First-principles data

## SnSiGe2 (Pmm2), -3% biaxial strain in the (010) plane
DFT-PBEsol results
E_strain: 19.57 meV per atom
half-trace of the in-plane stress tensor (compression negative): -4.111 GPa

## Al₄HfZrC₅ (R3m, no. 160)
SevenNet-0 (machine-learned potential) results
single-crystal elastic constant C44: 94.47 GPa
νH: 0.248
longitudinal acoustic velocity (polycrystalline average): 7.481 km s⁻¹
transverse elastic wave velocity in the polycrystal: 4.330 km s⁻¹
ΘD (elastic): 624.1 K